According to PBEsol ΔSCF on r2SCAN+rVV10 geometries, a C atom (in C9H17N2O3Zr; bonded to H, 2 C and Zr; one of 5 alike) of the adsorbed product of the step O-Zr(C5H5)(NMe2)2* + O3 → O-Zr(C5H5)(NMe2)(NMeCH2-OOOH)* (earlier: ZrCp(NMe2)3 binds at O-H and loses NMe2 as HNMe2) on α-cristobalite SiO2(101) with 4.9 single silanols per nm² (coverage 0.61 per nm²) (remark: not checked against measurements; the product may have lower forms) has a core-level C 1s binding-energy shift (relative to C bonded to H, 2 C and Zr in gaseous ZrCp(NMe2)3) of 0.33 eV.